Calculated properties

Mn2NiPtS4O16 in C2/m, monoclinic
functional: DFT-PBEsol
volume: 12 Å³ per atom

ZnAl2SeTe3 in P1, triclinic
functional: DFT (r2SCAN)
energy of formation: -0.7 eV per atom

Sr2Mg6Zn3(10-10) slab in P-62m, hexagonal, thickness t = 14.7 Å
functional: DFT-PBEsol
calculated band gap: 0.0 eV

InGa2Al3P6(1 0 0) slab in C2, monoclinic, thickness t = 5.9 Å
functional: DFT (r2SCAN)
ionization potential: 5.8 eV